Task: estimate the HSE06 on r²SCAN geometries result for an H atom (neighbours Ga at 1.63 Å (which has 3 O), Zn at 1.88 Å (3 O); nearest O at 2.71 and 2.74 Å) at an O vacancy holding two H (charge 0; as two H on metals; the missing O was bonded to 2 Ga and 1 Zn; nearest metals Zn at 1.8 Å, Ga at 2.0 Å, Ga at 2.2 Å, In at 3.6 Å and Zn at 3.7 Å) in amorphous InGaZnO4 cooled from the melt at 270 K/ps (remark: such values missed their lab check, which had only other elements; a learned potential made the glass; includes a lasting rearrangement of the glass).
Answer: NQCC C_Q for ²H 0.070 MHz and quadrupolar asymmetry parameter η_Q 0.32